EuZn2Sb2 [P-3m1, no. 164]; r²SCAN+rVV10; ε′(633 nm) 19; imaginary dielectric function ε_2(633 nm) 11
YZrAs2 [P4/mmm, no. 123]; r2SCAN meta-GGA; ε′(633 nm) 5.3; imaginary dielectric function ε_2(633 nm) 8.3